1. AgSn₂ [P6₃/mmc], on the lattice of AgIn2: optB88-vdW density of states N(E) averaged over approximately EF ± 0.2 eV 0.426 states/eV per atom
2. Mo2SiP [Pmn21]: r2SCAN formation energy from the elements -0.44 eV atom⁻¹
3. AlRu₃Ti₄ [P4/mmm]: PET-OMAD-S (machine-learned potential) lowest optical-branch frequency at the BZ center (negative for an imaginary mode) 89.27 cm⁻¹
4. Br₄HgInSnTl [Cm]: PBEsol transverse wave speed cT in a polycrystalline solid 1.102 km/s, θD^el 116.9 K
5. LaSbZn₂ [P4/mmm]: HSE06 (remark: without LO-TO splitting) maximum zone-center phonon frequency (no LO-TO splitting) 166 cm⁻¹
6. AsIn₄PSb₂ [Pmm2], +1% biaxial strain in the (001) plane: HSE06 theoretical bandgap energy 0.35 eV
7. AsCl₃FRb [P1]: WC (remark: doubtful) CBM effective mass 2.91 mₑ
8. Au₂Ga₂Se₃Te [C2]: r2SCAN mean separation ⟨d⟩ between tellurium and its 4 closest neighbors 2.659 angstrom, mean separation ⟨d⟩ between selenium and its 4 closest neighbors 2.587 angstrom